- ordered NiGa0.8Al0.2 in No. 123, (110) surface, slab thickness = 8.2 Å: DFT-HSE06 (remark: doubtful: it includes the strain energy of another functional's geometry) surface energy per unit area 1.35 J/m²
- Ca2Ag5Zn5 in No. 47, yttrium atom occupying a calcium lattice site (next to 10 Ag and 8 Zn), 1 in every 4 substituted: DFT-r2SCAN DOS near E_F (about ±0.4 eV) 0.432 states/eV per atom
- Ti12Zn3Sn in No. 229: SG4 ΔE_f -0.19 eV atom⁻¹
- PtZnIn, (110) film, about 11 Å thick, with Sn for the outermost In: HISS theoretical band gap 0.00 eV
- CaIrGaAl in R3m, (11-20) surface, 17.1 Å film: DFT-HSE06 (remark: doubtful: it includes the strain energy of another functional's geometry) surface energy per unit area 1.34 J/m²
- Li2CoGeS4 in No. 7, arsenic atom occupying a sulfur lattice site (site 1 of 4), 1 in every 16 substituted: r2SCAN+rVV10 (remark: doubtful: it includes the strain energy of another functional's geometry) substitutional energy 2.55 eV
- CsCdZn3As3 in No. 25, neutral native zinc interstitial, supercell of 32 atoms: DFT-PBEsol theoretical HOMO-LUMO energy gap ΔE_HL 0.000 eV
- D022 VAl3, silver atom occupying a vanadium lattice site, 1 in every 9 substituted: r2SCAN+D3(BJ)-ATM DOS near E_F (about ±0.4 eV) 0.265 states/eV per atom
- W2BC2 in Imm2: DFT-r2SCAN average C nearest-neighbor distance 1.657 Å
- SrLa3Zn2 in P4/mmm, (101) surface, 10.9 Å film: DFT-PBEsol surface energy per unit area 0.87 J/m²
- Cs2AuCdO in No. 11: DFT-PBEsol DOS near E_F (about ±0.2 eV) 0.204 states/eV per atom, Hill shear modulus 4.16 GPa, VRH Young's modulus 11.52 GPa, Poisson's ratio (Hill) 0.385, longitudinal sound velocity v_l (polycrystalline) 1.851 km s⁻¹, transverse sound velocity v_t of the polycrystalline aggregate 0.800 km s⁻¹
- Cu2Sb-type MnAlGe in P4/nmm: DFT-HSE06 DOS near E_F (about ±0.4 eV) 0.293 states/eV per atom, near-E_F spin polarization -15.71 %, maximum local spin moment 3.865 Bohr magnetons; vs experiment: ordered moment = 1.7 μB (Cu2Sb type, for Mn, M(I) site)
- Ca2Pd4AgSb3 in P-4m2, neutral Ag-on-Pd antisite (site 3 of 3), 30-atom cell, from the pure elements: DFT-PBEsol defect formation enthalpy ΔH_f 0.84 eV
- Pb5SnTe6 in No. 10, neutral lead on the tellurium site (site 4 of 4), vs. pure elements, 24 atoms/cell: DFT-PBEsol defect formation enthalpy ΔH_f 2.05 eV
- Sc4BiTeS2 in Pmmm: vdW-DF-cx DOS near E_F (about ±0.4 eV) 0.635 states/eV per atom
- ordered Mg0.25Zn0.75LaSn in No. 12: PET-OMat-S (machine-learned potential) Hill shear modulus 29.44 GPa, VRH Young's modulus 74.56 GPa, largest normal-mode wavenumber at the simulation cell's Brillouin-zone center 237.0 1/cm, mixing energy relative to MgLaSn and ZnLaSn in the I4/mmm structure 4.49 meV per atom, Poisson's ratio (Hill) 0.266, longitudinal sound velocity v_l (polycrystalline) 3.817 km s⁻¹
- HfPtNi4 in F-43m: PBEsol+DMFT largest lasting magnetic moment of any d shell in the paramagnetic regime 0.149 Bohr magnetons, largest instantaneous d-shell moment m_inst 1.026 Bohr magnetons
- InPb2I5 in No. 69, neutral iodine on the lead site (site 2 of 2), vs. pure elements, 32 atoms/cell: DFT-PBEsol (remark: doubtful: the cell's symmetry or starting geometry may have kept it from a lower structure) defect formation enthalpy ΔH_f 2.80 eV
- Zr5C3Sn2 in No. 2, neutral zirconium vacancy (site 2 of 3), vs. pure elements, 30 atoms/cell: r2SCAN+SOC (remark: doubtful: it includes the strain energy of another functional's geometry) defect formation enthalpy ΔH_f 4.54 eV
- MoIr2Co in Cmcm, Rh substituting for Co, 1 in 8: r2SCAN-L (remark: doubtful: it includes the strain energy of another functional's geometry) substitutional energy -0.24 eV
- FePt3Ni4 in No. 71, (010) surface, slab thickness = 7.5 Å: r2SCAN+rVV10 (remark: doubtful: it includes the strain energy of another functional's geometry) surface energy per unit area 2.66 J/m²
- TaTi2C2Si in P-3m1, neutral N interstitial, 48-atom cell: DFT-HSE06 DOS near E_F (about ±0.4 eV) 0.215 states/eV per atom
- Mg2PdAu4Zn in No. 123, neutral palladium on the gold site, vs. pure elements, 32 atoms/cell: MACE-MPA-0 (machine-learned potential) defect formation enthalpy ΔH_f -0.36 eV
- Zr2Ag3 in I4/mmm, (110) surface, 4.7 Å film: DFT-PBEsol DOS near E_F (about ±0.2 eV) 0.858 states/eV per atom
- VSi2O6 in No. 15, (001) surface, slab thickness = 7.5 Å: r2SCAN+rVV10 magnetic moment 0.11 μB per atom
- Ba2Pd3In in R-3m, neutral In vacancy, 24-atom cell: DFT-r2SCAN mean outward displacement of first-shell atoms from the defect site 0.019 Å, max. displacement of host atoms 0.156 Å
- Sc2SbS in No. 160, (11-20) surface, slab thickness = 3.7 Å: DFT (LDA) theoretical band gap 0.00 eV
- tetragonal GeO2: rSCAN (remark: doubtful: it includes the strain energy of another functional's geometry) ΔE_f -1.89 eV atom⁻¹; vs experiment: formation enthalpy = -580.2 kJ/mol (crII, 298.15 K)
- L12 Mn3Sb in Pm-3m, (111) surface, 8.7 Å film: DFT-PBEsol work function φ 4.36 eV
- Ti3Al7 in No. 2, tin atom occupying an aluminum lattice site (site 3 of 4), 1 in every 21 substituted: HSEsol DOS near E_F (about ±0.4 eV) 0.349 states/eV per atom
- PtNiSi in No. 129: PBEsol+DMFT largest lasting magnetic moment of any d shell in the paramagnetic regime 0.000 Bohr magnetons, largest instantaneous d-shell moment m_inst 0.948 Bohr magnetons, quasiparticle mass renormalisation 1.083
- corundum-type In2O3 in No. 167, sodium atom occupying an indium lattice site, 1 in every 16 substituted: DFT-r2SCAN lattice parameter a 5.512 Å, length of lattice vector c 14.67 Å, avg. dopant–NN distance (6 neighbors) 2.359 Å, per-atom volume change ΔV/V_0 0.880 %